Calculated properties

RuNiAl₂ intermetallic [P4/mmm] | GGA-PBEsol | density of states within about 0.4 eV of the Fermi level 0.370 states/eV per atom
MnFe [P4/mmm], (110) surface, 5.1 Å film | GGA-PBEsol (remark: doubtful) | surface energy 3.98 J/m2
titanium tin oxide (TiSnO₄) [I4̄m2] | rigid-ion Morse (force field) | volume 12.3 Å³/atom
RuPtCoAl₃ intermetallic [P4mm], substitutional Cu on the Ru site (Cu_{Ru}), 1 in 4 | GGA-PBEsol | lattice constant a 2.986 Å | lattice constant c 8.682 Å | mean distance from the doped site to its 14 nearest neighbours 2.738 Å | change in volume per atom -0.060 %
TaTe4 [P4/mcc] | GGA-PBEsol | formation energy -0.26 eV/atom
iron monoboride (001) surface [Pnma], 5.9 Å film | PET-OMat-S (machine-learned potential) | surface energy 2.82 J/m2
body-centered cubic strontium (110) surface, 16.5 Å film | PW91 (remark: doubtful) | density of states within about 0.2 eV of the Fermi level 1.155 states/eV per atom
W₃S₅Se [Cm], 2D sheet, 1 layer | r²SCAN+D3(BJ) (remark: doubtful) | ionization potential 5.65 eV